Relaxed structures from a DFT study of La on Hf's site next to Sn on Hf's site in HfO2 (P21/c)

They can include metastable forms, forms that only their symmetry keeps from distorting, and reference structures, such as a clean host or a free molecule. Many lattices were held, and may come from another functional. Learned potentials proposed many of the starting structures, and made any amorphous part.

A supercell with the defect (46 Hf, 1 La, 96 O and 1 Sn atoms, net moment 1 μB), relaxed in HSE06:
144
Lattice="-4.2489 10.3633 -5.2169 4.2489 10.3633 5.2169 11.0918 -5.1816 -5.2374" pbc="T T T"
La 7.923 5.242 -9.003
O 6.136 6.543 -7.886
O 6.553 3.717 -7.695
O 6.681 9.032 -7.737
O 8.474 0.872 -7.049
O 3.354 6.023 -7.031
O 8.468 11.236 -7.043
O 8.57 6.053 -6.881
Hf 5.097 4.959 -6.764
Hf 5.096 10.133 -6.768
Hf 7.292 2.35 -6.3
Hf 7.303 7.531 -6.309
Hf 2.23 7.553 -6.331
O 9.01 -1.699 -6.034
O 3.913 3.452 -6.027
O 9.016 3.455 -6.024
O 3.919 8.629 -6.042
O 9.021 8.645 -6.024
O -1.296 8.702 -5.986
O 10.822 -3.878 -5.445
O 10.853 1.254 -5.359
O 0.629 6.392 -5.37
O 10.83 11.57 -5.36
O 5.735 1.247 -5.336
O 5.734 6.424 -5.317
O 10.897 6.464 -5.28
O 0.631 11.604 -5.336
O 5.714 11.606 -5.346
O 6.226 3.922 -5.108
O 1.093 9.044 -5.081
O 6.214 9.098 -5.125
O -2.135 12.274 -4.463
O 8.04 1.707 -4.409
O 2.931 6.905 -4.434
O 8.025 6.932 -4.382
O 2.922 12.096 -4.429
O 8.01 12.066 -4.436
Sn -0.452 7.791 -4.318
Hf 9.707 13.132 -4.162
Hf 4.652 13.157 -4.157
Hf 9.799 -2.413 -4.147
Hf 4.662 2.805 -4.148
Hf 9.745 2.802 -4.128
Hf 4.649 7.991 -4.145
Hf 9.75 7.994 -4.13
Hf -0.427 13.218 -4.147
Hf 6.882 0.196 -3.691
Hf 11.985 0.206 -3.708
Hf 1.799 5.384 -3.698
Hf 6.867 5.4 -3.703
Hf 11.994 5.42 -3.674
Hf 1.741 10.608 -3.706
Hf 6.855 10.562 -3.705
Hf 11.959 10.557 -3.711
Hf 6.877 15.755 -3.713
O 8.6 -0.894 -3.424
O 3.507 4.334 -3.44
O 8.591 4.327 -3.432
O 3.47 9.506 -3.435
O 8.582 9.496 -3.417
O 3.481 14.679 -3.442
O 8.583 14.672 -3.435
O -1.05 9.386 -3.264
O 0.241 6.626 -2.757
O 10.395 11.637 -2.751
O 5.307 1.327 -2.726
O 10.41 1.326 -2.745
O 5.303 6.529 -2.726
O 10.403 6.52 -2.714
O 5.305 11.694 -2.74
O 0.208 11.764 -2.694
O 5.313 16.881 -2.739
O 5.782 -1.336 -2.488
O 5.796 3.843 -2.512
O 10.873 3.847 -2.497
O 0.672 3.897 -2.506
O 5.777 9.029 -2.514
O 10.897 9.019 -2.506
O 5.785 14.197 -2.518
O 0.695 14.258 -2.487
O 0.853 9.205 -2.293
O 7.614 0.846 -1.811
O 2.493 0.866 -1.796
O 2.504 6.043 -1.81
O 7.592 6.034 -1.795
O 12.719 6.07 -1.824
O 7.605 11.223 -1.815
O 2.525 11.273 -1.829
O 2.52 16.432 -1.816
Hf 4.223 15.305 -1.573
Hf 4.21 -0.208 -1.533
Hf -0.921 4.961 -1.519
Hf 4.255 4.98 -1.539
Hf 9.324 4.971 -1.531
Hf 9.325 10.15 -1.539
Hf 4.216 10.166 -1.549
Hf -0.916 15.315 -1.524
Hf -0.846 10.175 -1.344
Hf 1.347 2.421 -1.102
Hf 6.45 2.369 -1.104
Hf 11.524 2.373 -1.109
Hf 6.441 7.565 -1.094
Hf 11.546 7.565 -1.08
Hf 6.451 12.74 -1.093
Hf 1.339 12.765 -1.082
Hf 1.25 17.904 -1.138
Hf 1.354 7.518 -1.047
O 3.097 3.487 -0.866
O 8.168 3.436 -0.836
O 13.171 3.495 -0.823
O 8.16 8.635 -0.814
O 3.036 8.659 -0.806
O 3.056 13.834 -0.815
O 9.984 6.438 -0.118
O 4.873 6.453 -0.116
O 4.882 11.627 -0.135
O 0.102 19.321 -0.04
O 0.239 3.939 0.102
O 5.39 3.946 0.094
O 10.445 3.925 0.104
O 5.353 9.12 0.088
O 10.462 9.103 0.11
O 0.243 14.271 0.124
O 5.373 14.288 0.099
O 0.23 9.102 0.188
O 2.077 6.903 0.802
O 7.176 6.919 0.799
O 12.302 6.899 0.79
O 2.099 12.085 0.802
O 7.187 12.09 0.802
O 1.985 17.299 0.797
Hf 3.796 8.006 1.068
Hf 8.897 7.986 1.076
Hf 3.801 13.179 1.072
Hf 6.014 5.41 1.52
Hf 6.006 10.588 1.512
O 2.644 4.361 1.789
O 2.605 9.494 1.807
O 7.726 9.492 1.811
O 2.626 14.703 1.792
O 4.434 6.535 2.484
O 4.462 11.719 2.459
O 4.925 9.042 2.674
Hf 3.332 10.146 3.679
